According to RPBE, the (001) CuAl3As2Se2 surface in P-4m2 has a S adsorption energy (RPBE) of 1.02 eV.